Calculated properties

Task: estimate the r2SCAN result for La2Ni3Si6 (Cmmm, no. 65).
Answer: ⟨ε_2^inter⟩ (800–2500 nm) 29

Q: What does r2SCAN+rVV10 shifted to the HSE06 gap give for C17H20ClN (P21, no. 4)?
A: The long-wavelength refractive index is 1.70, the ε_∞ is 2.88, the refractive index at 589 nm is 1.73, the Δn (long-wavelength limit) is 0.099, the 589 nm birefringence is 0.110 and the Abbe value is 31.

Task: estimate the HSE06 result for Ca3FeAlHf2SiO12 (I-42d, no. 122).
Answer: calculated band gap E_g 4.48 eV

Task: estimate the r2SCAN result for Sr3Au2Ga9 (Immm).
Answer: E_f -0.48 eV/atom

Q: What does r2SCAN give for HoHg2 (P6/mmm, no. 191)?
A: The Drude plasma frequency is 5.63 eV, the root-mean-square Fermi velocity is 7.56 ×10⁵ m/s, the ρ_0 × λ is 12.4 ×10⁻¹⁶ Ω m², the minimum plasma frequency is 4.89 eV, the ω_p,max is 6.87 eV and the best-axis ρλ is 8.25 ×10⁻¹⁶ Ω m².

Q: What does r2SCAN give for Sr2Zn4SnGe3 (P-4m2, no. 115)?
A: The volume-specific absorption cross-section σ_abs/V of a small sphere in H₂O (400–700 nm) is 10 μm²/μm³ and the volume-specific absorption cross-section σ_abs/V of a small sphere in H₂O (700–1350 nm) is 6.8 μm²/μm³.

Task: estimate the r2SCAN+rVV10 result for Rb2CuBr2Cl4 (I4/mmm, no. 139).
Answer: calculated minimum direct band gap 0.81 eV

Q: What does r2SCAN give for NbV6Mo2 (C2/m, no. 12)?
A: The Nb 4d PDOS at E_F (states/eV/Nb atom) is 0.67, the V 3d PDOS at E_F (states/eV/V atom) is 1.30 and the Mo 4d PDOS at E_F (states/eV/Mo atom) is 0.46.

Task: estimate the r2SCAN result for TiV4Mo (P21/m, no. 11).
Answer: nearest-neighbour V–Mo distance 2.59 Å, V–V nearest-neighbor distance 2.63 Å and nearest-neighbour Ti–V distance 2.66 Å

Q: What does r2SCAN give for LaNi2In (Pmma, no. 51)?
A: The interband contribution to ε_2 at 0.5 eV is 74, the interband contribution to ε_2 at 0.75 eV is 58, the interband contribution to ε_2 at 1 eV is 39, the interband contribution to ε_2 at 1.25 eV is 32, the interband contribution to ε_2 at 1.5 eV is 22 and the interband contribution to ε_2 at 2 eV is 17.

Task: estimate the r2SCAN result for TaNb6Mo2 (C2/m).
Answer: stiffness coefficient c44 27.9 GPa, stiffness coefficient c55 48.4 GPa, stiffness coefficient c66 26.3 GPa, stiffness coefficient c15 22.5 GPa, stiffness coefficient c25 11.0 GPa and stiffness coefficient c35 -22.5 GPa

Task: estimate the r2SCAN result for Cu2SiO3 (Cmc21, no. 36).
Answer: hull distance 149 meV per atom, E_coh 5.11 eV/atom and mass per unit volume 4.72 g/cc

Task: estimate the r2SCAN result for ScRh5Al4 (P4/mmm, no. 123).
Answer: nearest-neighbour Rh–Al distance 2.57 Å and nearest-neighbour Sc–Rh distance 2.74 Å

Q: What does r2SCAN give for Sc2WMn3 (C2/m, no. 12)?
A: The V_zz(Sc) is 1.57 ×10²¹ V/m², the scandium electric field gradient (EFG) asymmetry parameter is 0.38, the unsigned quadrupole coupling constant (QCC) of Sc is 8.37 MHz, the highest zero-field quadrupole resonance frequency of the Sc nuclei is 1.77 MHz, the V_zz(W) is -14.5 ×10²¹ V/m² and the tungsten electric field gradient (EFG) asymmetry parameter is 0.41.

Task: estimate the r2SCAN result for Sr3Ag2Fe2O5Se2 (I4/mmm, no. 139).
Answer: calculated band gap E_g 1.35 eV

Q: What does r2SCAN give for Y4AuZn3 (P4/mmm, no. 123)?
A: The Bader partial charge averaged over Y sites is 1.55 e, the Bader partial charge averaged over Au sites is -1.85 e and the Bader partial charge averaged over Zn sites is -1.45 e.

Task: estimate the r2SCAN result for Ti4Ta2Al3N3 (C2/c, no. 15).
Answer: D(E_F) with spin-orbit interaction 0.30 per eV per atom and spin-orbit-corrected cohesive energy E_coh 6.02 eV/atom

Q: What does r2SCAN give for ScNiAl (Pnma, no. 62)?
A: The Sc 3d PDOS at E_F (states/eV/Sc atom) is 0.54, the Ni 3d PDOS at E_F (states/eV/Ni atom) is 0.26 and the Al 3p PDOS at E_F (states/eV/Al atom) is 0.34.

Q: What does r2SCAN+rVV10 give for KInSe (Cmcm, no. 63)?
A: The electron effective mass along c is 0.045 m₀, the electron effective mass along the a axis is 1.1 m₀ and the electron effective mass m_e* along the b direction is 1.5 m₀.

Q: What does r2SCAN give for Mg2Rh5AlSi2 (P4/mbm)?
A: The Rh 4d PDOS at E_F (states/eV/Rh atom) is 0.30, the Al 3p PDOS at E_F (states/eV/Al atom) is 0.17 and the Si 3p PDOS at E_F (states/eV/Si atom) is 0.17.

Q: What does r2SCAN+rVV10 give for KPbSnBr5 (C2/c)?
A: The calculated lowest direct energy gap with spin–orbit effects is 2.40 eV.

Task: estimate the HSE06 result for NpTi4S8 (R-3m).
Answer: calculated band gap E_g 0.07 eV

Task: estimate the r2SCAN+rVV10 result for C9H15NO7 (P21, no. 4).
Answer: average volume of carbon atoms by Bader partitioning 9.4 Å³, average volume of hydrogen atoms by Bader partitioning 4.2 Å³, average volume of oxygen atoms by Bader partitioning 15.4 Å³ and average volume of nitrogen atoms by Bader partitioning 11.6 Å³

Q: What does r2SCAN+rVV10 give for Ti2Te3Se (P-3m1)?
A: The stiffness coefficient c11 is 86.6 GPa, the stiffness coefficient c12 is 21.5 GPa, the stiffness coefficient c13 is 14.4 GPa, the stiffness coefficient c33 is 30.0 GPa, the stiffness coefficient c44 is 13.7 GPa and the stiffness coefficient c14 is -4.6 GPa.